Calculated properties

Crystal, Symmetry, Case, measured, Theory, Remark, Result
La2GeI2, "R-3m, No. 166", -, -, r2SCAN+D3(BJ)-ATM, doubtful, harmonic mean of the directional hole effective masses 0.606 mₑ
AgNiO2, -, "slab model of the (100) surface, film thickness ~10 Å, plane indexed on the ordered lattice", -, HSE06, -, magnetization M 0.25 μB per atom
Mg6Sn5Bi, C2/m, -, -, r2SCAN+rVV10, -, N(E) within ~0.4 eV of E_F 0.378 states/eV per atom
PdAuAg6, "P-6m2, No. 187", "Au-site Zn, sublattice concentration 1/6", -, r2SCAN, -, cell length a 5.751 angstrom; c 4.720 angstrom; average of the 12 shortest interatomic distances from the doping site 2.851 angstrom; relative change in volume per atom -0.454 %
FePt4, "I4/m, No. 87", "(110) facet, slab thickness = 4.3 Å", -, HSE06, -, calculated energy gap 0.00 eV
kotulskite (PdTe), P63/mmc, "(11-20) surface, 10.4 Å film", "bulk PdTe (NiAs type, P63/mmc): band gap 0 eV (a metal, no gap)", HSE06, -, calculated energy gap 0.00 eV
InGa2AlP4, "P3m1, No. 156", "(11-20) facet, slab thickness = 3.9 Å", -, HISS, doubtful: it includes the strain energy of another functional's geometry, surface formation energy 0.65 J/m^2
PbSnO3, C2/m, -, -, PBEsol, -, median optical transition energy E_med 6.056 eV
Ge7Si5C2, R3m, -, -, r2SCAN, -, N(E) within ~0.4 eV of E_F 0.073 states/eV per atom
Hf3SnSe6Te2, -, "Te-site As (next to 3 Hf) in a sheet, sublattice concentration 1/6", -, HSE06, -, N(E) within ~0.4 eV of E_F 0.139 states/eV per atom
L12 Ni3Fe, Pm-3m, "Ta substituting for Ni, 1 in 24", -, PBEsol, doubtful, total magnetic moment per cell 34.95 μB
Ag2Cu3Al, P2/m, "(110) surface, 9.4 Å film", -, HSE06, -, calculated energy gap 0.00 eV
KGdTe4, "P4/nbm, No. 125", "(100) facet, slab thickness = 13.5 Å", -, r2SCAN, -, ionization potential (IP) 4.92 eV
Li2RaGeTeSe3, "Cm, No. 8", -, -, PBEsol, -, CBM effective mass 0.37 mₑ
Ag3TaSe2Te2, Cmm2, "neutral Ta vacancy, 32-atom cell", -, LDA, "doubtful: the moment doesn't fit the electron count, so bands are partly filled on this k-mesh", total magnetic moment per cell 1.44 μB; maximum atom-resolved spin moment 0.181 μB
LiCe2O3H, "Immm, No. 71", "(100) facet, slab thickness = 8.6 Å", -, PBEsol, -, N(E) within ~0.2 eV of E_F 1.554 states/eV per atom; electron spin polarization in an energy window around E_F 87.49 %; maximum atom-resolved spin moment 0.788 μB
InSb3Se6, "P2_1/m, No. 11", "(010) facet, slab thickness = 6.1 Å", -, r2SCAN, doubtful: it includes the strain energy of another functional's geometry, surface formation energy 0.42 J/m^2
PdZrAs2, P4/nmm, -, -, r2SCAN+D3(BJ), -, atomic volume 17.3 Å3/atom
Y4Zn3In, "R-3m, No. 166", "In-site Al, sublattice concentration 1/4", -, BEEF-vdW, doubtful: it includes the strain energy of another functional's geometry, substitutional energy 0.05 eV
SrMg2CrN4, Pmn21, "P substituting for N (site 1 of 3), 1 in 16", -, HSE06, -, cell length a 7.119 angstrom; b 5.853 angstrom; c 5.458 angstrom; mean shortest interatomic distance from the doping site 2.212 angstrom; relative change in volume per atom 4.966 %
BeZn3Se4, "R3m, No. 160", "(11-20) facet, slab thickness = 7.8 Å", -, r2SCAN, -, ionization potential (IP) 6.07 eV
PtSeTe, "P2_1/m, No. 11", "neutral Pt on the Se site, 24 atoms per supercell", -, r2SCAN, -, N(E) within ~0.4 eV of E_F 0.258 states/eV per atom
ZrW2O8, "P-3m1, No. 164", "2D sheet, 2-layer stack", -, rVV10, -, ionization potential (IP) 9.02 eV
Rh5Ge2Si, "Pbam, No. 55", "Si-site Zn, sublattice concentration 1/4", -, vdW-DF2, -, N(E) within ~0.4 eV of E_F 0.548 states/eV per atom